Calculated properties

S_O defect near the amorphous HfO<sub>2</sub>/1L MoS<sub>2</sub> interface, within a-HfO<sub>2</sub>, 0.9 Å beyond interface 2, first shell of 3 Hf by TASK (remark: one site in one model; one charge is only metastable; a nearby site is lower; a lower state of another sort isn't counted; includes a wider rearrangement of the stack; not converged with the cell's size; the same calculation in HSE06 missed its lab check) → (+3/+2) charge transition level above the VBM of monolayer MoS<sub>2</sub> -0.57 eV